DFT results

Crystal & Space group & Case & Method & Result \\
\hline
SrLaCu$_2$P$_2$ & P$\bar{3}$m1 & - & r²SCAN & mean atomic volume 20 A^3/atom \\
NaAlI4 & I-4 & on the lattice of CuAlI4 & r²SCAN & avg. NN distance r$_{NN}$ 2.604 angstrom; mean distance between the sodium site and the 4 closest atoms 2.937 angstrom \\